Relaxed structures from a DFT study of interstitial Na at the threading edge (a-type) dislocation in AlN (P63mc)

They can include metastable forms and reference structures, such as a clean host or a free molecule. Learned potentials proposed many of the starting structures, and made any amorphous part.

The defect in the dipole's cell (Al340N340Na, charge -3), relaxed in r2SCAN:
681
Lattice="26.4386 0 -0.0002 1.6211 26.9622 -0.0001 0 0 9.9566" pbc="T T T"
N 8.991 9.047 1.822
N 22.203 16.277 1.847
N 25.113 16.391 1.841
N 20.791 19.033 1.813
N 23.635 18.996 1.776
N 26.454 19.282 1.849
N 19.826 21.938 1.835
N 27.644 22.082 1.84
N 22.184 0.135 1.878
N 18.889 0.178 1.893
N 25.53 0.288 1.887
N 15.564 0.373 1.889
N 2.404 0.451 1.885
N 5.707 0.615 1.89
N 12.253 0.577 1.892
N 8.979 0.679 1.893
N 20.562 2.806 1.886
N 23.804 2.824 1.887
N 17.314 2.893 1.892
N 0.654 2.952 1.89
N 3.967 3.118 1.892
N 14.011 3.076 1.894
N 7.32 3.317 1.896
N 10.661 3.301 1.897
N 19.009 5.507 1.89
N 22.185 5.471 1.887
N 25.373 5.519 1.889
N 15.803 5.626 1.897
N 2.168 5.652 1.895
N 12.519 5.846 1.905
N 5.466 5.866 1.904
N 8.99 6.244 1.932
N 20.662 8.181 1.882
N 23.723 8.18 1.881
N 17.621 8.27 1.884
N 26.777 8.271 1.882
N 14.631 8.446 1.882
N 3.343 8.454 1.879
N 6.219 8.741 1.856
N 11.76 8.73 1.858
N 19.218 10.947 1.877
N 22.196 10.884 1.873
N 25.179 10.937 1.872
N 1.694 11.103 1.874
N 16.274 11.114 1.879
N 4.6 11.35 1.87
N 13.376 11.354 1.875
N 7.495 11.6 1.858
N 10.486 11.6 1.86
N 20.724 13.618 1.866
N 23.674 13.606 1.86
N 17.799 13.781 1.873
N 26.606 13.756 1.864
N 3.077 13.991 1.869
N 14.897 14.015 1.878
N 6 14.21 1.869
N 11.977 14.218 1.873
N 8.99 14.286 1.87
N 19.295 16.424 1.86
N 1.569 16.638 1.861
N 16.405 16.686 1.878
N 4.502 16.85 1.868
N 13.472 16.872 1.877
N 7.487 16.959 1.873
N 10.49 16.966 1.876
N 17.963 19.351 1.875
N 2.951 19.491 1.857
N 15.02 19.531 1.877
N 5.952 19.618 1.872
N 12.02 19.637 1.879
N 8.987 19.667 1.877
N 16.759 22.141 1.869
N 4.3 22.23 1.87
N 7.421 22.319 1.879
N 10.544 22.335 1.882
N 13.659 22.273 1.88
N 22.13 24.381 1.889
N 18.707 24.638 1.886
N 25.617 24.592 1.871
N 2.492 24.756 1.872
N 15.414 24.841 1.886
N 5.752 24.905 1.881
N 8.976 24.984 1.886
N 12.184 24.963 1.888
N 24.642 21.924 1.978
Al 26.179 21.09 2.446
Al 2.768 21.279 2.448
Al 24.019 23.57 2.447
Al 20.345 23.654 2.444
Al 27.308 23.83 2.429
Al 25.51 26.344 2.45
Al 22.182 1.929 2.46
Al 18.931 1.973 2.468
Al 25.471 2.059 2.468
Al 2.337 2.227 2.47
Al 15.633 2.158 2.47
Al 5.667 2.408 2.471
Al 12.306 2.372 2.472
Al 8.986 2.484 2.472
Al 20.59 4.596 2.471
Al 23.785 4.612 2.471
Al 0.576 4.73 2.475
Al 17.386 4.683 2.475
Al 3.85 4.895 2.479
Al 14.126 4.859 2.479
Al 7.214 5.099 2.498
Al 10.774 5.083 2.5
Al 19.114 7.3 2.479
Al 22.192 7.264 2.477
Al 25.278 7.311 2.478
Al 1.909 7.436 2.482
Al 16.06 7.415 2.483
Al 4.91 7.623 2.485
Al 13.067 7.606 2.486
Al 7.732 7.923 2.492
Al 10.241 7.913 2.491
Al 20.691 9.974 2.478
Al 23.703 9.973 2.476
Al 17.698 10.067 2.481
Al 26.704 10.067 2.477
Al 3.225 10.249 2.478
Al 14.748 10.245 2.481
Al 6.127 10.511 2.476
Al 11.85 10.505 2.477
Al 8.989 10.743 2.475
Al 19.223 12.739 2.477
Al 22.199 12.672 2.473
Al 25.178 12.728 2.471
Al 1.683 12.9 2.473
Al 16.286 12.912 2.478
Al 4.596 13.138 2.475
Al 13.379 13.144 2.479
Al 7.509 13.351 2.479
Al 10.468 13.351 2.481
Al 20.717 15.402 2.471
Al 23.687 15.39 2.465
Al 17.791 15.576 2.475
Al 26.618 15.551 2.467
Al 3.084 15.789 2.47
Al 14.891 15.813 2.479
Al 6.013 15.987 2.476
Al 11.96 15.994 2.481
Al 8.987 16.057 2.48
Al 22.197 18.056 2.457
Al 19.321 18.215 2.467
Al 25.114 18.178 2.47
Al 1.528 18.447 2.457
Al 16.45 18.49 2.479
Al 4.469 18.641 2.468
Al 7.473 18.743 2.474
Al 10.495 18.749 2.477
Al 13.498 18.661 2.478
Al 23.431 20.751 2.55
Al 18.24 21.143 2.466
Al 15.181 21.319 2.468
Al 5.869 21.404 2.465
Al 12.087 21.424 2.471
Al 8.98 21.453 2.47
Al 17.014 23.911 2.457
Al 4.144 24.005 2.454
Al 7.373 24.104 2.464
Al 10.572 24.123 2.468
Al 13.773 24.058 2.465
Al 22.164 26.2 2.451
Al 18.815 26.413 2.462
Al 2.394 26.522 2.459
Al 15.495 26.625 2.465
Al 5.699 26.687 2.464
Al 8.971 26.777 2.467
Al 12.219 26.757 2.468
Al 21.088 20.774 2.576
N 7.702 7.834 4.343
N 10.273 7.827 4.343
N 8.989 10.713 4.331
N 20.709 15.368 4.349
N 23.694 15.35 4.34
N 22.226 18.007 4.309
N 19.283 18.147 4.342
N 25.081 18.149 4.328
N 1.541 18.413 4.341
N 18.925 2.006 4.379
N 22.185 1.966 4.375
N 25.473 2.095 4.375
N 15.625 2.191 4.381
N 2.344 2.264 4.379
N 5.675 2.439 4.385
N 12.297 2.403 4.386
N 8.986 2.51 4.387
N 20.59 4.616 4.376
N 23.787 4.635 4.376
N 17.386 4.702 4.38
N 0.575 4.753 4.378
N 3.849 4.921 4.384
N 14.127 4.882 4.386
N 7.233 5.133 4.393
N 10.754 5.119 4.393
N 19.117 7.298 4.372
N 22.193 7.266 4.37
N 25.275 7.312 4.37
N 1.897 7.431 4.368
N 16.072 7.407 4.371
N 4.879 7.6 4.362
N 13.097 7.582 4.365
N 17.691 10.049 4.369
N 20.687 9.96 4.366
N 23.705 9.96 4.364
N 26.71 10.05 4.364
N 3.232 10.228 4.364
N 14.74 10.221 4.369
N 6.132 10.482 4.355
N 11.845 10.475 4.358
N 22.197 12.648 4.357
N 19.21 12.713 4.362
N 25.189 12.702 4.356
N 1.7 12.875 4.36
N 16.265 12.882 4.367
N 4.614 13.112 4.36
N 13.363 13.118 4.366
N 7.519 13.327 4.353
N 10.46 13.328 4.355
N 17.763 15.535 4.361
N 26.629 15.523 4.35
N 3.103 15.761 4.357
N 14.872 15.787 4.368
N 6.028 15.966 4.359
N 8.989 16.04 4.361
N 11.949 15.974 4.365
N 16.435 18.466 4.367
N 4.482 18.623 4.358
N 13.488 18.645 4.369
N 7.48 18.732 4.365
N 10.493 18.738 4.368
N 20.995 20.663 4.408
N 26.189 21.048 4.356
N 18.194 21.144 4.37
N 2.782 21.274 4.355
N 15.161 21.317 4.374
N 5.878 21.405 4.367
N 12.081 21.423 4.374
N 8.983 21.454 4.372
N 23.933 23.637 4.378
N 20.313 23.695 4.371
N 16.995 23.94 4.376
N 27.326 23.867 4.352
N 4.159 24.028 4.368
N 7.381 24.121 4.374
N 10.573 24.137 4.376
N 13.765 24.075 4.378
N 22.155 26.248 4.373
N 25.508 26.383 4.364
N 18.802 26.454 4.376
N 2.405 26.565 4.371
N 5.71 26.719 4.377
N 15.483 26.659 4.379
N 8.975 26.801 4.38
N 12.215 26.781 4.381
Al 22.191 0.133 4.946
Al 18.91 0.176 4.946
Al 12.536 5.848 4.94
Al 5.447 5.871 4.939
Al 8.987 6.294 4.86
Al 8.989 8.988 4.944
Al 22.216 16.289 4.946
Al 26.412 19.288 4.936
Al 22.16 24.365 4.927
Al 18.735 24.642 4.944
Al 25.574 24.55 4.946
Al 2.461 24.762 4.948
Al 25.506 0.285 4.95
Al 15.578 0.386 4.954
Al 2.389 0.466 4.955
Al 5.7 0.63 4.956
Al 12.259 0.592 4.957
Al 8.979 0.691 4.957
Al 20.569 2.808 4.954
Al 23.802 2.83 4.953
Al 17.324 2.9 4.955
Al 0.642 2.962 4.956
Al 3.957 3.136 4.956
Al 14.019 3.091 4.956
Al 7.317 3.336 4.951
Al 10.663 3.32 4.951
Al 19.018 5.507 4.959
Al 22.187 5.473 4.958
Al 25.367 5.524 4.957
Al 15.819 5.628 4.956
Al 2.151 5.659 4.955
Al 20.666 8.176 4.964
Al 23.722 8.178 4.963
Al 17.628 8.261 4.966
Al 26.771 8.267 4.963
Al 3.333 8.442 4.965
Al 14.64 8.429 4.967
Al 6.22 8.707 4.957
Al 11.757 8.695 4.958
Al 19.215 10.937 4.967
Al 22.197 10.879 4.965
Al 25.184 10.932 4.963
Al 1.698 11.094 4.963
Al 16.268 11.097 4.968
Al 4.607 11.333 4.963
Al 13.366 11.333 4.967
Al 7.503 11.575 4.963
Al 10.475 11.573 4.965
Al 20.724 13.613 4.963
Al 23.68 13.604 4.959
Al 17.789 13.764 4.967
Al 26.611 13.756 4.959
Al 3.085 13.982 4.961
Al 14.886 13.997 4.967
Al 6.008 14.196 4.964
Al 11.965 14.201 4.968
Al 8.987 14.274 4.966
Al 19.292 16.408 4.963
Al 25.1 16.415 4.954
Al 1.564 16.642 4.953
Al 16.406 16.674 4.963
Al 4.499 16.843 4.96
Al 13.467 16.859 4.968
Al 7.483 16.953 4.965
Al 10.486 16.957 4.968
Al 20.818 19.001 4.961
Al 23.58 19.167 4.967
Al 18.005 19.346 4.951
Al 2.919 19.49 4.956
Al 15.034 19.522 4.967
Al 5.937 19.615 4.962
Al 12.023 19.631 4.968
Al 8.981 19.664 4.966
Al 24.411 21.755 4.97
Al 19.902 21.905 4.983
Al 16.775 22.145 4.966
Al 27.573 22.077 4.965
Al 4.266 22.231 4.958
Al 7.408 22.323 4.962
Al 10.542 22.339 4.964
Al 13.666 22.276 4.965
Al 5.737 24.916 4.955
Al 15.426 24.855 4.957
Al 8.971 24.995 4.959
Al 12.187 24.974 4.959
N 6.219 8.741 6.834
N 11.76 8.73 6.837
N 8.991 9.047 6.8
N 4.599 11.351 6.848
N 7.494 11.601 6.837
N 10.486 11.6 6.838
N 20.719 13.606 6.842
N 23.675 13.598 6.838
N 26.604 13.759 6.843
N 3.076 13.994 6.848
N 6 14.211 6.847
N 8.99 14.287 6.848
N 22.192 16.238 6.813
N 19.292 16.418 6.844
N 25.101 16.397 6.829
N 1.565 16.647 6.837
N 4.499 16.852 6.846
N 20.806 18.982 6.823
N 23.545 19.037 6.815
N 17.98 19.349 6.844
N 26.421 19.283 6.799
N 2.931 19.491 6.841
N 24.462 21.95 6.82
N 27.579 22.075 6.843
N 22.102 24.38 6.838
N 25.639 24.607 6.837
N 22.185 0.133 6.865
N 18.891 0.174 6.86
N 25.53 0.291 6.858
N 2.403 0.449 6.864
N 15.567 0.368 6.867
N 5.706 0.614 6.868
N 12.255 0.575 6.87
N 8.979 0.678 6.872
N 20.563 2.805 6.865
N 23.803 2.824 6.866
N 17.314 2.891 6.868
N 0.654 2.952 6.866
N 3.967 3.118 6.87
N 14.012 3.074 6.872
N 7.32 3.316 6.875
N 10.662 3.3 6.875
N 19.009 5.506 6.868
N 22.184 5.471 6.866
N 25.373 5.519 6.868
N 15.803 5.625 6.874
N 2.168 5.652 6.873
N 12.52 5.845 6.883
N 5.466 5.866 6.882
N 8.99 6.243 6.91
N 20.662 8.179 6.861
N 23.723 8.179 6.859
N 17.621 8.268 6.862
N 26.777 8.271 6.86
N 14.631 8.446 6.86
N 3.343 8.455 6.857
N 19.216 10.943 6.854
N 22.196 10.88 6.851
N 25.18 10.935 6.85
N 1.693 11.104 6.852
N 16.274 11.113 6.858
N 13.376 11.354 6.853
N 17.797 13.778 6.854
N 14.897 14.015 6.856
N 11.977 14.219 6.852
N 16.406 16.687 6.855
N 13.472 16.873 6.856
N 7.485 16.96 6.851
N 10.49 16.966 6.854
N 15.026 19.532 6.855
N 5.944 19.617 6.85
N 12.022 19.637 6.858
N 8.985 19.667 6.856
N 19.964 21.908 6.885
N 16.799 22.133 6.866
N 4.276 22.223 6.852
N 7.415 22.317 6.859
N 10.545 22.334 6.862
N 13.67 22.271 6.864
N 18.715 24.622 6.861
N 2.489 24.752 6.853
N 15.418 24.836 6.865
N 5.75 24.901 6.86
N 8.975 24.983 6.865
N 12.185 24.962 6.867
Al 22.182 1.93 7.445
Al 18.929 1.971 7.444
Al 25.472 2.06 7.447
Al 2.336 2.226 7.448
Al 15.634 2.155 7.448
Al 5.667 2.407 7.45
Al 22.198 12.668 7.448
Al 25.179 12.726 7.447
Al 1.682 12.903 7.449
Al 20.711 15.385 7.442
Al 23.686 15.38 7.432
Al 26.612 15.561 7.434
Al 3.078 15.795 7.446
Al 22.23 18.002 7.407
Al 25.034 18.225 7.383
Al 1.488 18.459 7.437
Al 16.459 18.493 7.449
Al 4.456 18.644 7.446
Al 21.261 20.653 7.428
Al 18.302 21.124 7.449
Al 26.003 21.071 7.425
Al 2.72 21.276 7.442
Al 15.201 21.316 7.45
Al 5.855 21.403 7.444
Al 8.978 21.453 7.449
Al 23.992 23.624 7.422
Al 20.362 23.676 7.439
Al 27.298 23.828 7.427
Al 17.022 23.91 7.441
Al 4.139 24.001 7.436
Al 7.371 24.103 7.444
Al 10.572 24.122 7.447
Al 13.776 24.057 7.446
Al 22.16 26.198 7.437
Al 25.516 26.346 7.449
Al 18.82 26.407 7.437
Al 2.391 26.521 7.439
Al 15.497 26.622 7.444
Al 5.698 26.685 7.443
Al 8.971 26.776 7.446
Al 12.219 26.756 7.446
Al 12.306 2.37 7.45
Al 8.986 2.484 7.451
Al 20.59 4.595 7.451
Al 23.785 4.612 7.451
Al 0.577 4.73 7.453
Al 17.385 4.681 7.452
Al 3.85 4.894 7.457
Al 14.126 4.857 7.457
Al 7.214 5.099 7.476
Al 10.774 5.082 7.478
Al 19.113 7.299 7.457
Al 22.192 7.263 7.455
Al 25.278 7.31 7.456
Al 1.909 7.436 7.46
Al 16.06 7.414 7.461
Al 4.909 7.623 7.463
Al 13.067 7.606 7.464
Al 7.732 7.923 7.47
Al 10.241 7.913 7.47
Al 20.69 9.972 7.456
Al 23.703 9.972 7.454
Al 17.697 10.064 7.459
Al 26.705 10.066 7.455
Al 3.225 10.25 7.455
Al 14.747 10.244 7.459
Al 6.127 10.512 7.454
Al 11.849 10.505 7.456
Al 8.989 10.743 7.454
Al 19.22 12.732 7.454
Al 16.284 12.912 7.458
Al 4.595 13.14 7.452
Al 13.379 13.145 7.457
Al 7.508 13.351 7.458
Al 10.468 13.351 7.459
Al 17.787 15.574 7.455
Al 14.892 15.815 7.456
Al 6.011 15.989 7.454
Al 11.96 15.995 7.459
Al 8.986 16.058 7.458
Al 19.316 18.202 7.457
Al 7.469 18.744 7.453
Al 10.495 18.749 7.456
Al 13.502 18.662 7.456
Al 12.092 21.423 7.451
N 19.116 7.299 9.35
N 22.192 7.266 9.349
N 25.276 7.312 9.348
N 1.898 7.431 9.346
N 16.071 7.409 9.349
N 4.88 7.599 9.341
N 13.097 7.582 9.343
N 7.702 7.834 9.321
N 10.273 7.827 9.322
N 17.689 10.048 9.347
N 20.686 9.959 9.345
N 23.705 9.958 9.343
N 26.712 10.048 9.342
N 3.235 10.226 9.342
N 14.74 10.223 9.347
N 6.134 10.481 9.333
N 11.845 10.476 9.336
N 8.99 10.712 9.31
N 22.194 12.642 9.335
N 19.204 12.707 9.341
N 25.192 12.695 9.334
N 1.706 12.867 9.337
N 16.268 12.888 9.346
N 4.618 13.109 9.338
N 13.363 13.119 9.344
N 7.52 13.327 9.331
N 10.46 13.328 9.333
N 20.692 15.347 9.325
N 23.694 15.332 9.319
N 26.649 15.503 9.321
N 17.773 15.552 9.341
N 3.113 15.752 9.334
N 14.875 15.788 9.346
N 6.031 15.966 9.337
N 8.99 16.041 9.34
N 11.951 15.975 9.343
N 22.189 17.923 9.285
N 25.118 18.104 9.278
N 19.329 18.193 9.329
N 1.547 18.387 9.325
N 16.451 18.466 9.342
N 4.484 18.623 9.336
N 13.496 18.646 9.347
N 7.481 18.733 9.343
N 10.497 18.739 9.346
N 21.365 20.728 9.254
N 26.183 20.942 9.262
N 18.308 21.118 9.346
N 2.77 21.273 9.338
N 5.876 21.405 9.345
N 8.986 21.455 9.35
N 27.3 23.861 9.341
N 4.154 24.028 9.347
N 23.865 23.964 9.261
N 2.406 26.561 9.35
N 18.912 2.026 9.356
N 22.185 1.975 9.354
N 25.482 2.106 9.354
N 15.623 2.192 9.359
N 2.345 2.263 9.357
N 5.676 2.438 9.364
N 12.297 2.401 9.365
N 8.987 2.509 9.365
N 20.589 4.618 9.355
N 23.788 4.637 9.354
N 17.382 4.708 9.358
N 0.578 4.756 9.356
N 3.85 4.92 9.362
N 14.125 4.882 9.364
N 7.234 5.133 9.371
N 10.754 5.118 9.371
N 15.199 21.312 9.351
N 12.093 21.423 9.352
N 20.348 23.717 9.357
N 17.014 23.93 9.355
N 7.381 24.121 9.352
N 10.575 24.136 9.355
N 13.772 24.071 9.356
N 22.11 26.323 9.353
N 25.536 26.423 9.354
N 18.799 26.453 9.353
N 5.71 26.718 9.355
N 15.486 26.653 9.358
N 8.976 26.8 9.358
N 12.216 26.778 9.359
Na 23.92 21.714 9.634
Al 8.987 6.294 9.838
Al 22.19 0.131 9.909
Al 18.889 0.205 9.929
Al 25.516 0.296 9.931
Al 15.577 0.385 9.933
Al 2.389 0.463 9.932
Al 5.7 0.629 9.934
Al 12.261 0.589 9.935
Al 8.98 0.69 9.935
Al 20.567 2.809 9.93
Al 23.804 2.83 9.93
Al 17.317 2.909 9.934
Al 0.646 2.966 9.935
Al 3.958 3.135 9.934
Al 14.018 3.091 9.934
Al 7.317 3.335 9.929
Al 10.663 3.32 9.929
Al 19.016 5.508 9.936
Al 22.187 5.473 9.936
Al 25.368 5.524 9.935
Al 15.817 5.631 9.934
Al 2.153 5.66 9.934
Al 12.535 5.848 9.918
Al 5.447 5.87 9.918
Al 20.665 8.175 9.942
Al 23.722 8.176 9.941
Al 17.627 8.261 9.944
Al 26.772 8.265 9.941
Al 3.334 8.441 9.943
Al 14.64 8.431 9.945
Al 6.221 8.706 9.935
Al 11.757 8.695 9.937
Al 8.989 8.988 9.922
Al 19.213 10.934 9.946
Al 22.197 10.874 9.943
Al 25.185 10.927 9.942
Al 1.701 11.089 9.942
Al 16.269 11.1 9.946
Al 4.609 11.331 9.942
Al 13.366 11.334 9.945
Al 7.504 11.575 9.942
Al 10.475 11.573 9.943
Al 20.716 13.599 9.944
Al 23.682 13.587 9.939
Al 26.62 13.741 9.936
Al 17.793 13.773 9.944
Al 3.089 13.977 9.938
Al 14.886 13.998 9.946
Al 6.01 14.196 9.942
Al 11.965 14.201 9.946
Al 8.988 14.274 9.944
Al 22.195 16.219 9.94
Al 19.304 16.432 9.94
Al 25.128 16.356 9.921
Al 1.577 16.627 9.93
Al 16.407 16.675 9.944
Al 4.502 16.843 9.937
Al 13.469 16.859 9.947
Al 7.485 16.953 9.943
Al 10.487 16.958 9.946
Al 23.605 18.781 9.946
Al 20.882 19.07 9.916
Al 18.014 19.337 9.945
Al 26.429 19.28 9.912
Al 2.916 19.488 9.924
Al 15.045 19.519 9.946
Al 5.936 19.616 9.939
Al 12.028 19.631 9.946
Al 8.983 19.664 9.944
Al 20.057 21.891 9.906
Al 27.493 22.037 9.896
Al 16.837 22.128 9.933
Al 4.256 22.229 9.93
Al 7.408 22.323 9.938
Al 10.548 22.337 9.941
Al 13.686 22.271 9.94
Al 22.178 24.458 9.91
Al 18.749 24.636 9.933
Al 25.523 24.561 9.909
Al 2.447 24.751 9.923
Al 15.436 24.846 9.936
Al 5.734 24.914 9.932
Al 8.972 24.994 9.937
Al 12.191 24.971 9.938
